Computed values

L12 Pd3Mn in Pm-3m, (111)-oriented surface, 11.1 Å thick film by HISS → spin polarisation near the Fermi level -4.85 %, largest spin moment on one atom 4.604 μB
SnGe2Si3C2 in Pm by hybrid DFT (HSE06) → calculated band gap 0.0 eV
neptunium diantimonide in Cmce by PBEsol+SOC → density of states within about 0.4 eV of the Fermi level 1.883 states/eV per atom, largest spin moment on one atom 3.223 μB, largest orbital moment on one atom, in size 3.291 μB [measured: ordered moment 1.9 μB (LaSb2 type, for Np)]
ordered Zr0.25Ti0.75NiGe in P-43m by MACE-MPA-0+D3(BJ) (machine-learned potential) → energy of formation -0.7 eV per atom
SnRu2Mn in Fm-3m, (110)-oriented surface, 4.3 Å thick film by DFT (r2SCAN) (remark: not the ground state; doubtful) → density of states within about 0.2 eV of the Fermi level 0.782 states/eV per atom, spin polarisation near the Fermi level 37.09 %, largest spin moment on one atom 4.080 μB
ZnTi2N in P6_3/mmc, Zn-site Bi, substitution level 1/8 by DFT (r2SCAN) → density of states within about 0.4 eV of the Fermi level 0.447 states/eV per atom
ZnAgSc4 in P4/mmm, Zn-site Cd, substitution level 1/4 by MACE-MPA-0 (machine-learned potential) → substitution energy 0.3 eV
Rh2RuZr3 in P-3m1, (10-10)-oriented surface, 8.0 Å thick film by r2SCAN+rVV10+SOC → density of states within about 0.2 eV of the Fermi level 0.673 states/eV per atom
Co6BGe2 in P-62m, Zn substituting for Ge, 1 in 6 by DFT (PBEsol) → substitution energy 0.7 eV
Sn4Co in Ccce, (110)-oriented surface, 10.9 Å thick film by DFT-LDA → density of states within about 0.2 eV of the Fermi level 0.526 states/eV per atom
Zn3Pt8 in C2/m by PET-OMAD-S (machine-learned potential) → shear modulus (Hill average) 54.76 GPa, Young's modulus (Hill average) 151.5 GPa, highest zone-centre vibration of the computed cell 184.8 cm⁻¹, Poisson's ratio (Hill average) 0.384, longitudinal speed of sound in a polycrystal 3.990 km/s, transverse speed of sound in a polycrystal 1.734 km/s
CaIn2Ga2 in I4/mmm, neutral In vacancy, 25-atom cell by DFT (r2SCAN) → mean outward shift of the defect site's first shell of neighbours -0.145 Å, largest shift of a host atom 0.183 Å